Calculations on TiGeSi2N4O2 [P1] with GGA-PBE yield an energy of mixing ΔE_mix (reference states: GeSiN₂O and TiSiN₂O, both in space group Cm) of 18.96 meV atom⁻¹.